First-principles data

We ran PBEsol on the Co-Ni compound Co7Ni (P-6m2, no. 187) and found that its volume is 10 Å³ per atom. When Cl5MoORb2 (I4mm, no. 107) is calculated with r2SCAN (remark: doubtful), the electron effective mass is 2.04 electron masses. When potassium lead cadmium telluride (K2PbCd2Te4) (C2/m, no. 12) (+2% [100] uniaxial strain) is calculated with PBEsol, the uniaxial stress, positive in tension is 0.761 GPa. We ran r2SCAN on RuAlO4 (P21/c) and found that its magnetic moment is 0.5 μB per atom.